First-principles data

[RPBE] intragranular diffusion of Co in bulk Ru (remark: the same calculation in r2SCAN missed its lab check): energy of the substitutional Co above the most stable state of Co there = 0.00 eV, energy of the pair of substitutional Co and a vacancy on Ru sites above the most stable state of Co there = 2.64 eV